DFT results

compound & space group & theory & remark & result \\
\hline
K3Cu3Nb2S8 & C2/c & r²SCAN+rVV10 & - & elastic constant C$_{44}$ 6.4 GPa; elastic constant C$_{55}$ 6.6 GPa; elastic constant C$_{66}$ 12.1 GPa; elastic constant C$_{15}$ -4.9 GPa; elastic constant C$_{25}$ -4.4 GPa; elastic constant C$_{35}$ -3.5 GPa \\
YPS & Pnma & DFT-r2SCAN & - & elastic constant C$_{44}$ 44.4 GPa; elastic constant C$_{55}$ 44.8 GPa; elastic constant C$_{66}$ 49.8 GPa \\
Te$_2$O$_3$F$_2$ & P$\bar{1}$ & r²SCAN+rVV10 & - & elastic constant C$_{45}$ 1.6 GPa; elastic constant C$_{46}$ -6.9 GPa; elastic constant C$_{56}$ -5.3 GPa \\
NbMo & Cmmm & DFT-r2SCAN & - & elastic constant C$_{11}$ 385 GPa; elastic constant C$_{12}$ 145 GPa; elastic constant C$_{13}$ 143 GPa; elastic constant C$_{22}$ 295 GPa; elastic constant C$_{23}$ 215 GPa; elastic constant C$_{33}$ 335 GPa \\
calcium tungstate & P2/c & DFT-r2SCAN & - & elastic constant C$_{46}$ -26.0 GPa \\
BaCuScTeSe$_2$ & Cmcm & r²SCAN+rVV10 & elastically unstable & elastic constant C$_{44}$ -12.7 GPa; elastic constant C$_{55}$ 29.3 GPa; elastic constant C$_{66}$ 41.2 GPa \\
CoMnCr$_4$S$_8$ & F$\bar{4}$3m & DFT-r2SCAN & - & elastic constant C$_{11}$ 134 GPa; elastic constant C$_{12}$ 68.9 GPa; elastic constant C$_{44}$ 48.6 GPa \\
Sc2Pt2Al3Si & Cm & DFT-r2SCAN & - & elastic constant C$_{11}$ 255 GPa; elastic constant C$_{12}$ 72.9 GPa; elastic constant C$_{13}$ 75.4 GPa; elastic constant C$_{22}$ 251 GPa; elastic constant C$_{23}$ 118 GPa; elastic constant C$_{33}$ 182 GPa \\